First-principles data

DFT-LDA predicts that AlAs$_3$Ga$_4$P$_2$ (R3m) ((0001)-plane biaxial strain: -0.5%) has a lattice constant a of 3.895 Å, a lattice constant c of 48.01 Å, a density of 4.680 g/cm³, a mean distance to the nearest neighbour of 2.378 Å, a shortest distance from Ga to its first shell of neighbours of 2.344 Å and a longest distance from Ga to its first shell of neighbours of 2.428 Å.

DFT (PBEsol) gives GeNi$_2$Si (Pmc2$_1$) ((001)-plane biaxial strain: -1.2%) a density of states within about 0.2 eV of the Fermi level of 0.274 states/eV per atom, an energy relative to the unstrained cell of 2.348 meV/atom and a mean in-plane stress, positive in tension of -2.254 GPa.